Within r²SCAN-L, Li(Ga) in InGaZnO4 (indium gallium zinc oxide) (R3m, #160) (1 out of 7) (remark: doubtful: it includes the strain energy of another functional's geometry) is found to have a ΔE_sub of 3.20 eV. Zn substituting for Tl (4-fold site) in Tl4ZrS4 (C2/m) (1 in 12) was studied in optPBE-vdW (remark: doubtful: it includes the strain energy of another functional's geometry), where its ΔE_sub equals 0.92 eV. Within r2SCAN meta-GGA, As(Ge) (site 3 of 5) in Ge5Si2C (Pm, #6) (1 out of 20) (remark: doubtful: a missing or small moment may come from starting with too little spin, or none) is found to have a ΔE_sub of 0.42 eV. Within HSE06 hybrid DFT, Hf substituting for Zr (next to 4 Al, 4 Pd and 4 Zr) in Zr3Pd2Al (P4/mmm) (1 in 12) is found to have a ΔE_sub of 0.17 eV.